| Formula | System | Method | Remark | Result |
|---|---|---|---|---|
| amorphous InGaZnO4 | O atom (bonded to 3 Ga and 1 Zn; 3.90 Å from the defect) at interstitial H (charge -1; as H on metal; nearest metals Zn at 1.7 Å, In at 2.1 Å, Zn at 2.9 Å, Ga at 3.0 Å and In at 3.2 Å) | LAK on r²SCAN geometries | such values missed their lab check; a learned potential made the glass; usually not the lowest form at this charge; includes a lasting rearrangement of the glass | ¹⁷O quadrupolar coupling constant C_Q -1.99 MHz |
| reaction Ru(EtCp)(dmpd)* → Ru(cyclo[C(CHCH3)CHCHCHCH])(dmpd)* + H* on Ru(0001) precovered with 5.0 O per nm² | 1.59 nm² cell, dmpd: 2,4-dimethylpentadienyl | harmonic transition-state theory on r²SCAN+rVV10//rev-vdW-DF2 | the same calculation in rev-vdW-DF2 missed its lab check on clean surfaces' barriers; the barrier may be too high, as the path starts above the reactants' lowest state; may be too fast, as any rise to the separated fragments isn't counted | log10 of the forward rate constant in s⁻¹ at 200 °C 6.1; log10 of the forward rate constant in s⁻¹ at 300 °C 7.2; log10 of the forward rate constant in s⁻¹ at 400 °C 8.0 |
| α-cristobalite SiO2(101) with 4.9 single silanols per nm² | reaction O-H* + PO(OMe)3 → O-PO(OMe)2* + MeOH (first ligand exchange), 1.63 nm² cell | transition-state theory on rev-vdW-DF2//r²SCAN+rVV10 | r2SCAN+rVV10 missed its lab check on barriers | log10[k(400 °C)/s⁻¹], starting from the adsorbed state -1.7 |